## (10-10)-oriented hexagonal Co1 Fe3 Ta2 surface in P63/mmc, no. 194, 12.2 Å thick film
hybrid DFT (HSE06) results
vacuum work function: 4.21 eV

## As2 Cs2 Ga2 O1, thin (110)-oriented layer, roughly 8 angstroms thick, using the ordered phase's crystallographic axes, outermost cesium atoms replaced by rubidium
hybrid DFT (HSE06) results
calculated lowest direct bandgap: 2.024 eV

## monoclinic Cl1 Fe1 O2 Sr1 in C2/m, no. 12, neutral oxygen vacancy defect (3-fold site), calculated in a cell of 30 atoms
DFT-PBEsol results
remark: not the ground state; doubtful: the moment doesn't fit the electron count, so bands are partly filled on this k-mesh
DOS within ~0.4 eV of EF: 0.361 states/eV per atom
spin polarisation near the Fermi level: -50.35 %
net spin magnetic moment per cell: 24.11 μB
max. atomic spin moment ms: 3.593 μB

## tetragonal ordered Sn0.1Ge0.9 in I-4m2, no. 119, substitutional bismuth impurity at the tin site, 1 out of 5
DFT (LDA) results
DOS within ~0.4 eV of EF: 0.164 states/eV per atom

## monoclinic S4 Se2 Sn2 Ta1 in C2/m, no. 12
DFT (LDA) results
DOS within ~0.2 eV of EF: 0.227 states/eV per atom

## rhombohedral Hf2 La1 Zn9 in R-3m, no. 166, neutral hafnium vacancy defect, 36-atom simulation cell, with respect to the elemental phases
DFT-PBEsol results
defect formation enthalpy ΔHf: 2.14 eV

## ordered Sc0.5Al0.5N, thin (001)-oriented layer, ≈8-Å-thick layer, film plane {100} in the underlying cubic frame, outermost Sc exchanged for In
DFT-PBEsol results
mean distance to the closest neighbouring atom: 2.041 Å
thickness t measured between outermost atomic centres: 6.395 Å
nearest-neighbour separation between a substitutional atom and the host film: 2.169 Å

## monoclinic Al2 In6 N5 P3 in Cm, no. 8, neutral phosphorus vacancy defect (site 2 of 3), calculated in a cell of 32 atoms
hybrid DFT (HSE06) results
DOS within ~0.4 eV of EF: 0.099 states/eV per atom

## (101)-oriented tetragonal Si2 Ta2 W1 surface in P4/mbm, no. 127, 12.4 Å thick film
DFT-PBEsol results
DOS within ~0.2 eV of EF: 0.576 states/eV per atom

## Mg5MnS6 in C2/m
hybrid DFT (HSE06) results
calculated maximum gap around the Fermi energy: 3.028 eV
calculated energy of the lowest unoccupied state relative to the highest occupied state: 3.028 eV
max. atomic spin moment ms: 4.572 μB

## trigonal Ga1 In3 Se2 Te2 in P3m1, no. 156, substitutional bismuth impurity at the selenium site (site 4 of 4), 1 out of 12
HSE06+D3(BJ) results
remark: doubtful: the moment doesn't fit the electron count, so bands are partly filled on this k-mesh
calculated energy of the lowest unoccupied state relative to the highest occupied state: 0.000 eV
net spin magnetic moment per cell: 0.591 μB
max. atomic spin moment ms: 0.130 μB

## hexagonal Co3 Si1 in P63/mmc, no. 194, substitutional titanium impurity at the silicon site, 1 out of 6
r2SCAN+rVV10 results
DOS within ~0.4 eV of EF: 1.055 states/eV per atom

## monoclinic Mo1 S1 Se3 W1 in P21/m, no. 11, nanosheet, 1 layer thick
r2SCAN+D3(BJ) results
energy of cleavage: 0.45 J/m^2

## monoclinic Pd4 Pt4 Rh1 in Cm, no. 8
PET-OMat-S (machine-learned potential) results
G_Hill: 53.97 GPa
VRH-averaged elastic modulus E: 148.7 GPa
maximum zone-centre vibrational frequency of the computational cell: 191.7 cm^-1
formation energy referenced to the I4/mmm phases of RhPt8 and RhPd8: -27.69 meV/atom
Poisson's ratio (Voigt–Reuss–Hill average): 0.377
longitudinal sound velocity vl (polycrystalline): 4.160 km/s

## GaAl3P2As2 in Amm2
DFT-PBEsol results
ΔHf: -0.46 eV atom⁻¹

## hexagonal Ge3 Hf3 Zr2 in P63/mcm, no. 193, substitutional scandium impurity at the zirconium site, 1 out of 8
DFT (r2SCAN) results
DOS within ~0.4 eV of EF: 0.473 states/eV per atom